Calculated properties

compound; symmetry; system; method; nuclear quadrupole coupling constant of ¹¹B [MHz]; η; net spin within the atom's Voronoi cell [electrons]; p-orbital spin population in the atom's PAW sphere [electrons]
alpha-quartz SiO2; P3221; B on Si's site, charge 0, spin 1/2, about C1 symmetry, nucleus: B with 3 O at 1.37 Å, part of the defect, 2.39 Å from the atom with the most spin; hybrid DFT (HSE06); 3.37; 0.08; -0.002; -0.001